Simulation summary

compound; case; method; remark; result
a-HfO2 (6.7 OH/nm²); "Cl atom (in Cl5W; bonded to W, and to Hf of the surface) of reacted WCl6 (split into Cl5W (on Hf and O) and Cl (on Hf)), θ = 0.84 nm⁻²"; r2SCAN+rVV10; "one small patch, and a learned potential made the glass; other products may be lower"; "chlorine–tungsten bond length 2.49 Å; interatomic distance of the Cl-Hf bond (adsorbate to substrate) 2.69 Å; z coordinate relative to the highest non-hydrogen atom of the slab without adsorbate -0.7 Å"
pristine NiAl(110); Cl atom (bonded to W, and to Ni of the surface) of intact adsorbed WCl6, θ = 1.08 nm⁻²; r2SCAN+rVV10; "partly dissociated, with a bond stretched by over 18%; may be in another magnetic state; at best metastable, as a reacted form is lower"; "chlorine–tungsten bond length 2.41 Å; interatomic distance of the Cl-Ni bond (adsorbate to substrate) 2.27 Å; z coordinate relative to the highest non-hydrogen atom of the slab without adsorbate 2.2 Å"